Relaxed structures from a DFT study of interstitial O near the interface of SiO2 on the polar faces of GaN

They can include metastable forms and reference structures, such as a clean host or a free molecule. Learned potentials proposed many of the starting structures, and made any amorphous part.

A periodic cell (Ga158H12N150O147Si66), relaxed in HSE06:
533
Lattice="11.0371 11.4701 0 -11.9201 11.4701 0 0.483 -0.349 25.1699" pbc="T T T"
N -9.174 8.861 0.446
N 2.304 8.862 0.447
N -3.019 7.219 0.511
N -3.462 18.687 0.519
N -6.884 11.129 0.616
N 4.591 11.128 0.619
N -2.097 4.196 0.705
N 3.224 5.745 0.725
N 0.12 6.493 0.727
N -6.067 8.025 0.697
N 5.41 8.024 0.7
N -2.538 15.667 0.713
N 5.806 16.362 0.749
N 2.782 17.215 0.724
N -0.323 17.962 0.73
N -0.768 9.578 0.835
N -5.672 16.362 0.755
N -1.211 21.047 0.833
N -1.167 1.202 0.913
N 1.011 3.48 0.856
N -3.758 10.366 0.858
N 7.718 10.366 0.858
N -10.03 11.943 0.856
N 1.449 11.944 0.857
N -1.607 12.672 0.919
N -4.721 13.409 0.911
N 6.753 13.407 0.906
N 0.567 14.951 0.862
N -7.808 14.203 0.974
N 3.666 14.202 0.975
Ga -7.405 9.362 1.224
Ga 4.072 9.361 1.228
Ga -3.466 5.446 1.264
Ga 1.882 7.075 1.271
Ga -1.223 7.749 1.259
Ga -4.279 8.559 1.329
Ga 7.197 8.559 1.333
Ga -10.45 10.101 1.321
Ga 1.03 10.102 1.324
Ga -3.907 16.915 1.274
Ga 1.44 18.545 1.271
Ga -1.666 19.218 1.262
Ga -2.504 2.445 1.44
Ga 2.765 4.006 1.441
Ga -0.356 4.751 1.366
Ga 4.998 6.214 1.379
Ga -5.162 11.597 1.396
Ga 6.314 11.596 1.396
Ga -8.201 12.366 1.361
Ga 3.275 12.365 1.366
Ga -2.942 13.916 1.45
Ga 2.321 15.477 1.444
Ga -0.798 16.222 1.374
Ga 4.556 17.684 1.374
Ga 0.563 1.715 1.502
Ga -2.023 10.902 1.502
Ga 9.454 10.902 1.498
Ga 0.122 13.185 1.509
Ga -6.04 14.668 1.535
Ga 5.435 14.668 1.528
N -1.228 7.786 3.246
N -7.388 9.33 3.221
N 4.09 9.328 3.227
N -1.671 19.257 3.249
N -0.333 4.733 3.322
N -3.421 5.506 3.253
N -6.494 6.267 3.313
N 4.987 6.266 3.318
N 1.898 7.057 3.253
N -4.288 8.547 3.28
N 7.188 8.546 3.284
N -10.458 10.082 3.281
N 1.021 10.081 3.287
N -8.242 12.372 3.338
N 3.233 12.37 3.343
N -0.774 16.204 3.331
N -3.86 16.975 3.263
N 1.456 18.529 3.253
N 0.581 1.688 3.421
N -2.53 2.449 3.391
N 2.767 3.988 3.372
N -2.06 10.857 3.425
N 9.415 10.857 3.419
N -5.167 11.603 3.354
N 6.306 11.601 3.353
N 0.141 13.159 3.429
N -2.966 13.919 3.4
N -6.05 14.671 3.447
N 5.423 14.671 3.44
N 2.322 15.458 3.377
Ga 3.216 5.78 3.949
Ga 0.119 6.532 3.902
Ga -2.973 7.269 3.934
Ga -6.066 8.061 3.918
Ga 5.412 8.059 3.925
Ga -9.131 8.829 3.929
Ga 2.347 8.825 3.934
Ga 2.773 17.252 3.948
Ga -0.323 18.004 3.906
Ga -3.415 18.74 3.939
Ga -1.179 21.023 3.945
Ga -1.192 1.181 4.023
Ga 0.999 3.484 3.996
Ga -2.105 4.251 3.96
Ga -5.163 5.007 3.975
Ga -0.737 9.549 3.95
Ga -3.842 10.325 3.973
Ga 7.634 10.325 3.972
Ga -6.934 11.09 3.962
Ga 4.54 11.089 3.966
Ga -10.01 11.858 3.964
Ga 1.467 11.857 3.975
Ga -1.631 12.65 4.035
Ga -4.726 13.382 4.018
Ga 6.746 13.381 4.01
Ga -7.835 14.16 4.005
Ga 3.639 14.16 4.007
Ga 0.556 14.954 4.007
Ga -2.544 15.72 3.975
Ga -5.603 16.478 3.985
N 1 3.467 5.926
N -2.108 4.25 5.91
N -5.173 5.007 5.92
N 3.232 5.767 5.894
N 0.128 6.524 5.873
N -2.973 7.279 5.895
N -6.053 8.059 5.887
N 5.425 8.055 5.896
N -9.127 8.84 5.888
N 2.35 8.832 5.896
N -0.73 9.558 5.903
N -3.841 10.328 5.927
N 7.633 10.329 5.926
N -6.93 11.098 5.925
N 4.541 11.095 5.929
N -10.024 11.859 5.916
N 1.449 11.856 5.928
N 6.73 13.391 5.944
N 0.555 14.938 5.94
N -2.544 15.719 5.927
N -5.611 16.478 5.932
N 2.787 17.243 5.893
N -0.315 18.002 5.877
N -3.416 18.752 5.9
N -1.173 21.037 5.896
N -1.629 12.636 5.981
N 9.844 12.641 5.967
N -4.735 13.394 5.954
N -7.837 14.17 5.954
N 3.633 14.168 5.957
Ga -0.33 4.734 6.524
Ga 1.907 7.039 6.499
Ga -1.208 7.79 6.531
Ga -2.062 10.821 6.548
Ga 9.412 10.828 6.539
Ga 8.496 13.928 6.531
Ga -0.768 16.214 6.54
Ga 1.464 18.521 6.496
Ga -1.652 19.272 6.529
Ga 0.595 1.678 6.561
Ga 2.753 3.998 6.552
Ga -3.426 5.512 6.585
Ga -6.489 6.28 6.556
Ga 4.986 6.276 6.569
Ga -4.29 8.549 6.559
Ga 7.188 8.552 6.566
Ga -7.364 9.319 6.568
Ga 4.112 9.315 6.572
Ga 1.015 10.083 6.577
Ga -5.161 11.606 6.565
Ga 6.311 11.604 6.565
Ga -8.268 12.37 6.551
Ga 3.204 12.367 6.562
Ga 0.153 13.148 6.582
Ga -2.97 13.925 6.556
Ga -6.055 14.692 6.558
Ga 5.415 14.693 6.551
Ga 2.31 15.474 6.556
Ga -3.862 16.984 6.597
Ga 0.574 21.56 6.568
N 1.93 7.036 8.426
N 1.487 18.534 8.42
N 0.607 1.67 8.517
N 2.723 4.007 8.492
N -0.337 4.709 8.467
N -3.447 5.506 8.548
N -6.476 6.28 8.513
N 4.995 6.27 8.532
N -1.215 7.785 8.483
N -4.279 8.551 8.521
N 7.197 8.56 8.53
N -7.347 9.322 8.543
N 4.128 9.314 8.547
N -2.043 10.799 8.497
N 9.428 10.82 8.488
N -5.15 11.614 8.519
N 6.317 11.611 8.52
N -8.276 12.376 8.501
N 3.189 12.371 8.515
N 0.168 13.14 8.549
N -2.975 13.918 8.488
N 8.476 13.926 8.457
N -6.062 14.698 8.505
N 5.4 14.701 8.497
N 2.281 15.494 8.496
N -0.766 16.202 8.486
N -1.664 19.286 8.478
N 0.574 21.572 8.543
N 1.016 10.085 8.553
N -3.877 16.979 8.561
Ga 0.161 6.51 8.993
Ga 9.825 12.65 9.004
Ga -0.283 18.021 8.996
Ga -2.107 4.22 9.119
Ga 2.337 8.784 9.127
Ga -3.813 10.333 9.147
Ga -6.928 11.141 9.114
Ga 4.54 11.135 9.122
Ga -1.638 12.623 9.052
Ga -4.739 13.419 9.138
Ga 6.72 13.421 9.121
Ga -7.86 14.2 9.056
Ga 3.606 14.2 9.056
Ga -2.531 15.693 9.139
Ga 2.785 17.269 9.145
Ga 1.893 20.281 9.136
Ga 0.98 3.459 9.177
Ga 3.221 5.767 9.17
Ga -2.969 7.278 9.189
Ga -6.015 8.029 9.193
Ga 5.464 8.024 9.199
Ga -0.73 9.526 9.196
Ga 7.67 10.346 9.158
Ga -10.011 11.872 9.222
Ga 0.544 14.931 9.183
Ga -5.647 16.455 9.238
Ga 5.821 16.457 9.232
Ga -3.406 18.76 9.192
Ga -1.175 21.03 9.195
Ga 1.458 11.857 9.252
N 0.227 6.502 10.858
N -1.685 12.566 10.923
N 9.79 12.673 10.879
N -7.914 14.231 10.938
N 3.544 14.23 10.937
N -0.232 18.117 10.856
N -2.123 4.206 11.057
N 3.241 5.749 11.093
N -9.099 8.843 11.084
N 2.394 8.754 11.073
N -3.783 10.335 11.093
N 7.734 10.377 11.105
N -6.938 11.169 11.092
N 4.524 11.152 11.102
N -4.761 13.43 11.085
N 6.681 13.428 11.069
N -2.527 15.68 11.078
N 2.834 17.335 11.052
N 0.904 3.428 11.199
N -2.974 7.261 11.167
N 5.487 8.049 11.218
N -5.989 8.069 11.213
N -0.69 9.447 11.234
N 0.571 15.225 11.192
N 5.77 16.429 11.248
N -3.412 18.753 11.169
N -1.138 21.009 11.232
N 1.497 11.8 11.3
N -9.987 11.892 11.281
N -5.69 16.426 11.25
Ga 4.134 9.339 11.456
Ga -7.34 9.362 11.455
Ga -0.374 4.83 11.594
Ga -0.835 16.455 11.602
Ga 0.433 1.58 11.691
Ga -1.133 7.565 11.659
Ga -2.013 10.805 11.654
Ga 9.525 10.937 11.662
Ga -5.119 11.638 11.698
Ga 6.347 11.633 11.687
Ga -8.167 12.526 11.726
Ga 3.292 12.524 11.744
Ga -2.937 13.873 11.676
Ga 8.475 13.89 11.652
Ga -6.18 14.586 11.714
Ga 5.277 14.586 11.713
Ga -1.592 19.148 11.664
Ga 2.727 3.987 11.779
Ga -3.461 5.442 11.759
Ga 1.903 6.965 11.771
Ga 2.396 15.591 11.775
Ga -3.889 16.922 11.764
Ga 1.464 18.514 11.759
Ga -4.221 8.603 11.881
Ga 7.265 8.628 11.874
Ga 1.116 9.943 11.9
Ga -10.387 10.057 11.915
Ga 4.921 6.264 11.956
Ga -0.084 12.673 11.956
Ga 4.491 17.775 11.954
O 0.132 14.422 12.359
O -0.856 6.034 13.047
O -1.302 17.584 13.069
O 10.513 11.821 13.168
O -7.039 13.514 13.196
O 4.427 13.508 13.195
H 2.727 3.916 13.308
H 1.676 6.914 13.284
O -1.08 11.592 13.251
H 2.509 15.547 13.291
H 1.265 18.383 13.27
O -5.306 11.261 13.425
O 6.198 11.319 13.428
O -3.011 13.382 13.42
O 8.497 13.473 13.416
O -3.294 5.293 13.549
O -3.729 16.786 13.552
O -4.057 8.94 13.671
O 7.396 8.956 13.665
O -10.048 9.739 13.661
O 1.475 9.732 13.657
O 4.78 6.382 13.781
O 4.343 17.886 13.78
Si -1.879 5.571 14.238
Si 9.377 12.409 14.238
Si -2.315 17.064 14.247
Si -2.167 12.339 14.292
Si -4.454 10.328 14.413
Si 7.067 10.373 14.385
O 8.493 11.132 14.722
O -3.077 11.122 14.849
Si -6.974 13.872 14.804
Si 4.49 13.885 14.8
O 3.132 8.042 14.947
Si -9.141 9.477 14.95
O -5.877 15.084 14.887
O 5.595 15.089 14.88
O 2.687 19.54 14.936
O -1.336 4.25 14.965
Si 2.371 9.464 14.954
O -7.996 10.638 14.973
O 3.538 10.601 14.971
O -1.79 15.725 14.957
Si 3.921 6.645 15.123
Si 3.472 18.139 15.116
O 2.818 5.45 15.31
O -1.873 6.815 15.272
O -8.426 14.352 15.327
O 3.039 14.374 15.311
O 2.367 16.945 15.306
O -2.315 18.291 15.299
O -1.34 13.133 15.428
O -0.908 1.679 15.458
O 0.971 3.485 15.691
O -5.454 10.18 15.691
O 6.102 10.25 15.694
O -6.508 12.636 15.721
O 4.948 12.655 15.729
O 0.522 14.965 15.698
Si -0.597 3.198 15.936
Si 2.485 3.996 15.929
Si -1.043 14.661 15.909
Si 2.032 15.486 15.919
O -4.12 5.815 16.027
Si -6.789 11.056 15.975
Si 4.728 11.065 15.973
O -4.558 17.276 16.044
Si -5.156 15.753 16.177
Si 6.319 15.763 16.167
O 1.499 9.562 16.297
O 1.04 21.02 16.303
Si -2.975 6.919 16.436
O 4.779 6.743 16.537
O -6.708 6.761 16.532
Si -3.421 18.387 16.457
O -3.312 8.492 16.665
O 8.153 8.489 16.683
O -4.036 14.729 16.709
O 7.446 14.746 16.707
O -1.008 9.853 16.858
O -1.46 21.313 16.867
O -6.306 15.879 17.314
O 5.171 15.895 17.305
O -1.591 14.779 17.449
O -1.147 3.333 17.47
O 2.622 4.093 17.512
Si -2.485 9.626 17.492
Si 0.465 9.578 17.507
Si 8.986 9.622 17.504
O -7.269 10.799 17.494
O 4.244 10.789 17.489
O 2.184 15.582 17.502
Si 0.013 21.041 17.517
O -3.409 10.937 17.692
O 8.079 10.946 17.693
Si 5.261 5.901 17.86
O -2.378 6.439 17.859
Si 4.815 17.387 17.851
O -2.819 17.911 17.878
Si -2.675 3.183 18.047
Si -3.11 14.638 18.043
O 0.511 8.155 18.3
O 0.061 19.62 18.313
O -10.609 10.778 18.532
O 0.879 10.782 18.526
O -4.888 6.41 18.681
O 6.591 6.391 18.696
O -3.36 13.258 18.824
O 8.117 13.269 18.823
Si 2.733 4.843 18.917
O 4.052 5.79 18.92
Si 2.296 16.32 18.912
O 3.612 17.272 18.917
O -2.118 9.182 19.011
O 9.349 9.179 19.023
Si -7.062 11.275 19.026
Si 4.426 11.274 19.022
Si -3.933 11.761 18.999
Si 7.551 11.769 19.001
O -3.136 4.341 19.092
Si -3.357 5.948 19.056
O -3.565 15.798 19.09
Si -3.795 17.404 19.069
O 1.446 5.785 19.191
O -5.521 11.723 19.159
O 5.964 11.73 19.167
O 1.006 17.252 19.201
O -7.946 12.61 19.287
O 3.536 12.606 19.272
Si 0.978 7.282 19.586
Si 0.534 18.748 19.596
O 2.446 15.102 19.943
O 2.874 3.633 19.956
O -7.471 10.03 20.005
O 4.009 10.031 20.002
Si -10.747 11.308 20.064
Si 0.735 11.311 20.056
O 2.259 8.021 20.233
O 1.814 19.489 20.241
O 1.633 1.373 20.292
O -3.345 11.06 20.343
O 8.137 11.07 20.346
O 1.198 12.845 20.286
Si -8.812 13.549 20.292
Si 2.675 13.548 20.28
O -2.887 6.605 20.446
Si -2.061 10.09 20.357
Si 9.413 10.087 20.368
O -0.801 11.088 20.481
O 10.678 11.079 20.496
O -3.329 18.058 20.462
O -0.258 7.119 20.642
O -0.702 18.586 20.653
Si -8.624 9.351 20.936
Si 2.855 9.352 20.932
O -9.818 10.432 21.045
O 1.658 10.431 21.039
Si -1.721 7.35 21.287
Si -2.165 18.815 21.297
O -2.009 8.935 21.469
O -2.461 20.399 21.477
O 3.514 13.648 21.654
O -7.973 13.652 21.666
O -6.57 11.518 22.351
O 4.904 11.512 22.354
O -8.242 8.915 22.459
O 3.236 8.914 22.455
O -1.836 6.755 22.814
Si -7.094 12.954 22.808
Si 4.384 12.953 22.804
O -2.275 18.223 22.826
O -5.755 8.968 23.425
O 5.723 8.966 23.427
O 4.933 4.501 23.506
O 1.13 7.653 23.529
O 4.49 15.969 23.504
O 0.688 19.12 23.531
O -1.684 2.242 23.621
O -3.113 4.417 23.645
O -0.419 4.61 23.551
O 2.337 5.049 23.571
O -5.888 13.726 23.572
O -2.129 13.711 23.63
O 5.593 13.724 23.566
O -0.859 16.075 23.556
O 1.895 16.519 23.571
O 1.122 1.18 23.746
O -4.505 6.574 23.663
O 6.972 6.571 23.668
O -3.553 15.89 23.652
O 4.272 6.926 23.821
O -3.161 8.645 23.839
O 8.314 8.64 23.845
Si 2.302 8.701 23.784
Ga -5.873 10.709 23.791
O -1.569 10.658 23.847
Ga 5.601 10.707 23.794
O 9.905 10.656 23.844
O -4.129 11.229 23.826
O 7.345 11.226 23.826
O 0.679 12.653 23.75
O 3.833 18.395 23.82
Si 1.86 20.169 23.786
Ga 0.774 5.902 23.936
Si -2.952 7.059 23.942
O -9.809 10.203 23.88
O 1.674 10.207 23.879
Ga 0.331 17.37 23.939
Si -3.395 18.526 23.95
O -8.222 12.517 23.957
O 3.253 12.525 23.954
Ga -5.314 15.483 23.971
Ga 6.164 15.48 23.966
Ga -0.623 0.896 24.108
Si -1.682 3.778 24.052
Si 3.784 5.394 24.099
Si -5.741 7.567 24.099
Si 5.736 7.567 24.102
Ga -1.064 12.369 24.114
Si -2.124 15.248 24.059
Si 3.342 16.863 24.098
Si -3.033 10.174 24.261
Si 8.442 10.172 24.261
Si -9.601 11.751 24.268
Si 1.878 11.755 24.27
H 1.505 3.076 25.004
H -0.342 9.352 24.991
H 1.059 14.546 25.011
H -0.785 20.817 24.988
H -4.264 13.025 25.057
H 7.207 13.021 25.052
H -7.242 13.87 25.13
H 4.224 13.866 25.13
